Computed values

When the gas-phase oxidative addition of NH₃ to Cu(acac) giving CuH(acac)(NH₂) (acac: acetylacetonate) is calculated with transition-state theory with Eckart tunneling on ωB97M-V//ωB97X-D3(BJ) (remark: this method missed its lab check on rates; needs a change of spin, so may be far slower; may be far slower at low pressure; a path in another spin may be far faster), the log_10(reactive collisions/total collisions) at 100 °C for the triplet path in the high-P limit is -38.9, the log_10(reactive collisions/total collisions) at 200 °C for the triplet path in the high-P limit is -31.5, the log_10(reactive collisions/total collisions) at 300 °C for the triplet path in the high-P limit is -26.6 and the log_10(reactive collisions/total collisions) at 400 °C for the triplet path in the high-P limit is -23.1.
When Pt(CH₂CHCH₂)₂ + CH₄ → PtH(CH₂CHCH₂)₂(CH₃) (gas phase, oxidative addition) is calculated with transition-state theory with Eckart tunneling on ωB97M-V//ωB97X-D3(BJ) (remark: this method missed its lab check on rates; may be far slower at low pressure), the log10 of the per-collision reaction probability at 100 °C in the high-pressure limit is -28.8, the log10 of the per-collision reaction probability at 200 °C in the high-pressure limit is -23.5, the log10 of the per-collision reaction probability at 300 °C in the high-pressure limit is -19.9 and the log10 of the per-collision reaction probability at 400 °C in the high-pressure limit is -17.4.